DFT results

When Mn2Ag13Bi6O18 in R3m (far pair) is calculated with DFT (r2SCAN), the DOS within ~0.4 eV of EF is 0.049 states/eV per atom, the spin polarisation near the Fermi level is 26.86 %, the total spin magnetic moment of the cell is 7 μB and the maximum spin magnetic moment on a single atom is 4.245 μB.
We ran hybrid DFT (HSE06) on a neutral Mo-on-Ta antisite in TaMo2Se2Te4 in P3m1 (36-atom cell) and found that its DOS within ~0.4 eV of EF is 0.370 states/eV per atom.
We ran DFT-PBEsol on K2Ca2AsP in P4mm and found that its calculated band gap Eg is 1.6 eV.
When TiS2I2 in C2/m is calculated with DFT (LDA) (remark: doubtful), the calculated maximum bandgap in the neighbourhood of the Fermi energy is 0.794 eV.